{"formula": "DyNiZn", "sg": "P-62m", "xc": "r2SCAN meta-GGA", "states at the Fermi level [per eV per atom]": 0.70}
{"formula": "SrPdPtSn", "sg": "R3m", "xc": "r2SCAN meta-GGA", "states at the Fermi level [per eV per atom]": 0.46}
{"formula": "Ca3Ag2Al7", "sg": "R-3m", "xc": "r2SCAN meta-GGA", "states at the Fermi level [per eV per atom]": 0.38}
{"formula": "Sr2MgIr4Sb3", "sg": "P-4m2", "xc": "r2SCAN meta-GGA", "states at the Fermi level [per eV per atom]": 0.65}
{"formula": "Ba3IrN3", "sg": "P63/m", "xc": "r2SCAN meta-GGA", "states at the Fermi level [per eV per atom]": 0.30}
{"formula": "YbSnTeO6", "sg": "P312", "xc": "r2SCAN meta-GGA", "states at the Fermi level [per eV per atom]": 0.45}
{"formula": "La6Si2ON", "sg": "Fm-3m", "xc": "r2SCAN meta-GGA", "states at the Fermi level [per eV per atom]": 0.71}
{"formula": "CoGaGe", "sg": "P4/nmm", "xc": "r2SCAN meta-GGA", "states at the Fermi level [per eV per atom]": 0.30}